Simulation summary

r²SCAN+rVV10 gives the band of the O-H stretch of weakly hydrogen-bonded OH bonded to Si (2 modes per cell) at the reacting site before the step O-MoCl4* + BEt3 → O-MoEtCl3* + BEt2Cl (earlier: MoCl5 binds at O-H and loses Cl as HCl) on α-cristobalite SiO2(101) with 4.9 single silanols per nm² (1.6 nm² cell) (remark: such values missed their lab check in r2SCAN+rVV10) an ω_harm (intensity-weighted mean) of 3678 cm^-1 and a ν̃_harm with H replaced by ²H of 2679 cm^-1.